First-principles data

At the r2SCAN level, Dy3Rh8Sb4 [Fm-3m] shows a minimum anti-site pair energy of 0.99 eV.

At the PBEsol level, Cu₃Si [#194] shows a net magnetic moment μ of 0.00 μ_B/atom.

At the r2SCAN level, CoCuSb₂(011̄1) surface [#164] shows a surface energy per unit area of 0.92 J m⁻².

According to BEEF-vdW, on RPBE's structures, Lu₂NiAg(110) surface [#225] (slab: large) has an adsorption energy ΔE_H calculated with the BEEF-vdW functional of -0.55 eV, an adsorption energy ΔE_S calculated with the BEEF-vdW functional of -2.81 eV and a BEEF-vdW adsorption energy of H relative to that of S of 2.26 eV.

Experiment gives Al2Te3 (phase not stated) a band gap of 2.5 eV. According to r2SCAN+rVV10, beta-Al₂Te₃ has a calculated VBM–CBM gap of 2.09 eV.

According to r2SCAN, high-pressure clinoenstatite (MgSiO3) [C2/c] has a surface energy weighted by Wulff facet area fractions of 1.247 J m⁻², a Wulff area fraction of the main facet family of 42 %, a Wulff shape flatness of 1.2, an elongation of the equilibrium crystal shape of 1.24, a Wulff crystal sphericity of 0.89 and an energy of formation for a particle 5 nanometres in size of -2.954 eV atom⁻¹.

According to r2SCAN, the (130) surface of ScMgCo4B4 [Cmmm] (no spin) has a surface energy per unit area of 2.25 J m⁻².

At the r2SCAN level, Sr₂Bi₂O₂Te₃ [#12] shows a formation enthalpy of -1.53 eV atom⁻¹.

According to r2SCAN, Y₃Ga₃Al [#12] has a minimum anti-site pair energy of 0.17 eV.

At the r2SCAN0 level, Sr₁₆Si₇O₂₉(NO₃) [#1] (remark: the magnetic order is undecided) shows a net magnetic moment μ of 0.02 μ_B/atom.

At the HSE06 level, Zr5Ti7O24 [Pc] shows a calculated Eg (direct) of 4.84 eV and a calculated band gap in the presence of spin-orbit coupling of 4.84 eV.

According to HSE06+D3, AgIn₂SbTe₂ [#119] has a calculated VBM–CBM gap of 0.63 eV.

At the r2SCAN+rVV10 level, a neutral vacancy on the Sn sublattice in HgSnAs₂ [#122] shows a net magnetic moment of the vacancy supercell relative to the pristine supercell of 0.00 Bohr magnetons.

According to r2SCAN, Ag₂MgSiS₄(101) surface [#7] has a surface energy per unit area of 0.48 J m⁻².

Measurements on CaMn0.5Ta0.5O3 (alloy, orthorhombic perovskite, Pnma) find a density of 5.811 g/cm³ (X-ray density). At the HSE06 level, Ca2MnTaO6 [P21/m] shows a calculated Eg (direct) of 2.61 eV, a ρ_calc of 5.82 g/cm³ and an energy above the lowest-energy combination of other phases of 17 meV/atom.

At the r2SCAN level, the (100) surface of Hf6Zr3N [Cmc21] shows a work function Φ of 3.10 eV.

According to r2SCAN, Ag₄ZnGa [#62] has a net magnetic moment μ of 0.00 μ_B/atom.

According to r2SCAN+rVV10, NbTe₄(100) surface [#124] has a work function Φ of 4.86 eV.

According to r2SCAN, interstitial Mg in TaW [Fd-3m] (remark: sensitive to the k-mesh) has an interstitial magnesium binding energy of -8.91 eV and an insertion voltage for a single Mg atom of -4.46 V.

At the HSE06+D3 level, LaGaTe₂ [#11] shows a net magnetic moment μ of 0.00 μ_B/atom.

According to HSE06+D3, In₃AsSe₆ [#8] has a calculated VBM–CBM gap of 0.75 eV.

At the r2SCAN level, Ti₂Ni₃Be(0001) surface [#194] shows a surface energy per unit area of 2.21 J m⁻².

According to HSE06, CaB₂N₂H₁₀ [#5] has a calculated Eg (direct) of 5.81 eV.

According to PBEsol, CaTi₂SnO₆ [#31] has an elastic shear modulus of 38 GPa and an E of 102 GPa.